Simulation summary

PBEsol gives HfZrTi2O8 in C2/m (-0.75% uniaxial strain along [001]) a computed E_gap of 2.1 eV.
HSE06 predicts that Pb4SSe3 in Pmm2 has a computed E_gap of 0.8 eV.
PBEsol predicts that BaAl2HfO6 in R32 has a computed E_gap of 3.2 eV.
vdW-DF-cx gives Zr2PbSiO8 in I-4m2 (+0.8% uniaxial strain along [001]) a computed E_gap of 2.1 eV.
PBE gives Al2NP in P-4m2 a computed E_gap of 1.4 eV.
PBE predicts that LiAg3Cl2Br2 in P4mm (-1% uniaxial strain along [100]) has a computed E_gap of 0.8 eV.
AM05 predicts that LiScF4 in R-3m (at 5 GPa) has a computed E_gap of 5.9 eV.
r²SCAN+rVV10 gives Ge2SbAlTe5 in P3m1 (remark: doubtful: so small a gap may close between the k-points) a computed E_gap of 0.0 eV.
PBEsol predicts that MnPt2CoB2 in Cm has a computed E_gap of 0.0 eV.
PBE gives PdRu3Si4 in Amm2 (on the lattice of PdNi3Si4) a computed E_gap of 0.0 eV.
r²SCAN predicts that Ru6Ge2Si in P-6 (+1% biaxial strain in the (0001) plane) has a computed E_gap of 0.0 eV.
PBE gives cubic BAs in F-43m a computed E_gap of 1.2 eV. As measured, it has a band gap of 1.82 eV (zincblende).
RPBE predicts that WMoO6 in P4/n (+2.4% biaxial strain in the (001) plane, other dimensions held) (remark: doubtful: the gap is so narrow that the bands may be crossed or inverted) has a computed E_gap of 0.1 eV.
LDA predicts that Ni3Sn2Bi2 in C2/m (+1.5% biaxial strain in the (001) plane) has a computed E_gap of 0.0 eV.
LAK gives SrLi9Co2 in P6/mmm a computed E_gap of 0.0 eV.
r²SCAN predicts that calcium zirconate in Cm (-2.4% biaxial strain in the (010) plane, other dimensions held) has a computed E_gap of 3.6 eV.
HSE06 gives NaBr in Fm-3m (on the lattice of AgBr) a computed E_gap of 5.5 eV. Experiment gives unstrained NaBr (NaCl structure, Fm-3m) a band gap of 7.5 eV.
PBE0 predicts that antifluorite Li2Te in Fm-3m has a computed E_gap of 4.1 eV.
PBE0 predicts that TaBiV2O10 in Pm has a computed E_gap of 1.7 eV.
HSE06@PBE predicts that Ge4SeTe3 in C2/m has a computed E_gap of 0.6 eV.
mBJ predicts that Ba2LaNbO6 in C2/m (-2.4% biaxial strain in the (010) plane, other dimensions held) has a computed E_gap of 4.1 eV.
GLLB-SC gives Sn3GeO4 in C2/m (at 6 GPa) a computed E_gap of 2.3 eV.
PBEsol predicts that Ge3Si3N8 in Imm2 (-2.25% biaxial strain in the (001) plane) has a computed E_gap of 2.0 eV.
WC predicts that MoW in Cmmm has a computed E_gap of 0.0 eV.
HSE06@PBE gives CaCd2As2 in P-3m1 a computed E_gap of 0.9 eV.
PBE+D3 gives an ultrathin sheet of cadmium bromide a computed E_gap of 3.3 eV.
WC predicts that Cu2Al2SbPCl2 in C2 (+1.6% biaxial strain in the (100) plane) has a computed E_gap of 1.2 eV.
HSE03 gives Sc2InN3 in P-3m1 a computed E_gap of 1.9 eV.
HSE06 gives Cs2Pb2Cl3I3 in P-4m2 (at 3 GPa) a computed E_gap of 2.3 eV.
B3LYP gives C2SiN4 in Pm a computed E_gap of 4.5 eV.
HSE06 predicts that chromium(II) bromide in P-3m1 has a computed E_gap of 0.0 eV.
LDA predicts that YSc6N7 in R-3m (-1.5% biaxial strain in the (0001) plane) has a computed E_gap of 0.0 eV.